Computed values

MoOF₃* → MoOF₂* + F* on Mo(110) precovered with 10.7 O/nm², 1.12 nm² of surface per periodic cell
functional: rev-vdW-DF2
remark: this method missed its lab check on clean surfaces' barriers; the layer rearranges into a higher form than its reference, and a lower one may exist; an adsorbed state may be short-lived; the layer has a lower arrangement that the search missed
activation barrier for the back reaction starting from separately adsorbed products: 0.98 eV